| Crystal | Case | Method | Remark | Local density of states at the Fermi energy in cation plane 13 [per eV per cation] | Local density of states at the Fermi energy in cation plane 14 [per eV per cation] | Local density of states at the Fermi energy in cation plane 15 [per eV per cation] | Local density of states at the Fermi energy in cation plane 16 [per eV per cation] | Local density of states at the Fermi energy in cation plane 17 [per eV per cation] |
|---|---|---|---|---|---|---|---|---|
| short-circuited SrRuO3/PbTiO3/SrRuO3 (001) capacitor with a tetragonal P4mm film and RuO2-terminated electrodes | 17 cation planes thick, ending in PbO, cubic perovskite SrRuO3 strained to fit the film, abrupt single-domain model, with La in place of all the outermost cations at its top interface, polarized away from the top interface, reached by spontaneous reversal from the opposite polarity, planes counted from the interface that the polarization points away from | r2SCAN+rVV10 | not checked against measurements | 7.6e-05 | 0.0045 | 0.0032 | 0.041 | 0.12 |
| a shorted capacitor of tetragonal (P4mm) PbTiO3 (001) between Au(001) electrodes | 17 cation planes thick, ending in TiO2, fcc Au strained to fit the film, abrupt single-domain model, planes counted from the interface that the polarization points away from | r2SCAN+rVV10 | not checked against measurements; the electrode is strained by up to 5.7% | 0.00078 | 0.00035 | 0.014 | 0.011 | 0.36 |